DFT (r2SCAN) run on ZrMo2SiC4 [P3m1], Ta substituting for Zr, 1 in 4 finished: lattice parameter a = 3.425 angstrom, lattice constant c = 10.04 angstrom, ⟨dNN⟩ (dopant site, 4-fold coordination) = 2.075 angstrom, relative change in mean atomic volume = -1.176 %
DFT (r2SCAN) run on tetragonal Nb5Ir4Zn [P4/mmm] finished: lattice parameter a = 2.861 angstrom, lattice constant c = 19.39 angstrom